When $\mathrm{Se_{S}}$ (4-fold site) in BaCe$_{2}$ZnS$_{5}$ (I4/mcm) (1 of 20 replaced) is calculated with DFT-PBEsol, the lattice constant a is 7.749 Å, the lattice constant c is 13.48 Å, the mean distance from the doped site to its 4 nearest neighbours is 2.980 Å and the change in volume per atom is 0.672 %. We ran HISS on Ca$_{3}$PtGa$_{3}$Sn$_{2}$ (P31m) and found that its density of states within about 0.4 eV of the Fermi level is 0.263 states/eV per atom. We ran hybrid DFT (HSE06) on Mg2Y3Au3Zn (Cm) and found that its density of states within about 0.4 eV of the Fermi level is 0.607 states/eV per atom. When a (110) slab of NaCl-type scandium monoselenide (21.0 Å thick layer) is calculated with hybrid DFT (HSE06), the density of states within about 0.2 eV of the Fermi level is 0.491 states/eV per atom. We ran DFT (r2SCAN) on neutral $\mathrm{La_{Ba}}$ (8-fold site) in Ba$_{3}$LaAu$_{4}$ (P4/mmm) (32 atoms per supercell) and found that its density of states within about 0.4 eV of the Fermi level is 0.742 states/eV per atom. We ran SCAN+rVV10 on $\mathrm{Ge_{S}}$ in 2H-niobium(IV) sulfide (P6$_{3}$/mmc) (dopant: Ge, 6.25%) and found that its density of states within about 0.4 eV of the Fermi level is 0.459 states/eV per atom. We ran HISS on a (110) slab of L21 TaCo$_{2}$Al (4.2 Å thick layer) and found that its magnetic moment is 0.50 μB/atom. We ran DFT-PBEsol on neutral $\mathrm{H_{i}}$ in PtNiCuAl (Pmmm) (32 atoms per supercell) and found that its density of states within about 0.4 eV of the Fermi level is 0.272 states/eV per atom. We ran DFT-PBEsol on $\mathrm{Zn_{Fe}}$ in FePt$_{2}$Ni (P4mm) (1 of 8 replaced) and found that its substitution energy is -0.41 eV. When a (010) slab of BeCd$_{2}$SeTe$_{2}$ (Imm2) (6.4 Å thick layer) is calculated with hybrid DFT (HSE06), the mean distance to the nearest neighbour is 2.553 Å, the distance between the film's outermost nuclei is 4.976 Å and the shortest distance between two atoms is 2.337 Å. When a (001) slab of scheelite-type dysprosium orthovanadate (5.6 Å thick layer) is calculated with r2SCAN+SOC, the ionization potential is 6.50 eV. When a neutral Ga-on-Sc antisite (site 1 of 2) in Sc3Ga3Al2N8 (P-4) (32-atom cell, from the pure elements) is calculated with vdW-DF (remark: doubtful: it includes the strain energy of another functional's geometry), the formation energy is 2.32 eV. When the (0001) surface of Ba2NiF6 (P-3m1) (9.0 Å film) is calculated with LDA+U, the largest spin moment on one atom is 1.727 μB. In the lab, bulk Zr2Si (tetragonal, I4/mcm) shows a band gap of 0 eV (metallic, no gap). We ran hybrid DFT (HSE06) on a (100) slab of dizirconium silicide (I4/mmm) (3.9 Å thick layer) and found that its computed band gap is 0.00 eV. We ran HISS on $\mathrm{W_{Hf}}$ in ordered Hf$_{0.2}$Ti$_{0.8}$C (R$\bar{3}$m) (1 of 4 replaced) and found that its density of states within about 0.4 eV of the Fermi level is 0.112 states/eV per atom. When $\mathrm{In_{Mn}}$ in Ca$_{2}$MnO$_{3}$ (P$\bar{3}$m1) (1 of 4 replaced) is calculated with PBEsol+SOC (remark: doubtful: the moment doesn't fit the electron count, so bands are partly filled on this k-mesh), the net spin moment of the cell is 14.85 μB, the largest spin moment on one atom is 4.404 μB and the largest orbital moment on one atom, in size is 0.002 μB. We ran DFT (r2SCAN) on Y$_{2}$C$_{3}$N$_{6}$ (C2/m) and found that its formation energy is -1.01 eV/atom. When a (110) slab of NbMnIrAl (F$\bar{4}$3m) (4.3 Å thick layer) is calculated with DFT (r2SCAN), the largest spin moment on one atom is 4.224 μB. When a (10$\bar{1}$1) slab of U$_{2}$PN$_{2}$ (P$\bar{3}$m1) (8.7 Å thick layer) is calculated with DFT-PBEsol, the magnetic moment is 0.55 μB/atom. When P$_{2}$Se (P2$_{1}$/m) is calculated with r2SCAN+rVV10, the computed widest gap near the Fermi level is 0.306 eV and the computed gap between filled and empty levels is 0.306 eV. When $\mathrm{Zr_{Hf}}$ in Ti$_{2}$Hf$_{2}$MoC$_{5}$ (R$\bar{3}$m) (1 of 8 replaced) is calculated with hybrid DFT (HSE06) (remark: doubtful: it includes the strain energy of another functional's geometry), the substitution energy is 0.12 eV. We ran r2SCAN+SOC on neutral $\mathrm{V_{C}}$ in Ge$_{5}$Si$_{2}$C (Cmm2) (32-atom cell, chemical potentials of the pure elements) (remark: doubtful: it includes the strain energy of another functional's geometry) and found that its formation energy is -0.33 eV. When $\mathrm{Gd_{La}}$ in LaIrAl$_{3}$ (I4mm) (1 of 5 replaced) is calculated with hybrid DFT (HSE06), the density of states within about 0.4 eV of the Fermi level is 0.484 states/eV per atom, the spin polarisation near the Fermi level is 0.68 %, the net spin moment of the cell is 7.361 μB and the largest spin moment on one atom is 7.158 μB. We ran DFT (r2SCAN) on neutral $\mathrm{S_{Sb}}$ in La$_{3}$Sb$_{2}$S (P$\bar{3}$m1) (24 atoms per supercell) and found that its density of states within about 0.4 eV of the Fermi level is 0.373 states/eV per atom.